Al(EtCp) adsorbed on Al/Ru-terminated RuAl(110) by rev-vdW-DF2 => minimum adsorbate–surface Al–Ru distance 2.48 Å, shortest Al_ads–Al_surf distance 2.83 Å, r_max(C–C), adsorbate-internal bonds 1.52 Å, maximum Al–C bond distance in the adsorbate 2.34 Å